Na2AlNiO4 [P2/m] / r²SCAN (remark: not the ground state) / average distance from the Ni site to its 6 nearest neighbors 1.980 Å
NiGeF4 [C2/c] / PBEsol / average distance from the Ni site to its 6 nearest neighbors 2.008 Å
KNiSbBr2Cl4 [C2] / HSE06 / average distance from the Ni site to its 6 nearest neighbors 2.485 Å
Cs2NiTeO6 [P-3m1], cell parameters taken from Cs2PdTeO6 / r²SCAN / average distance from the Ni site to its 6 nearest neighbors 1.946 Å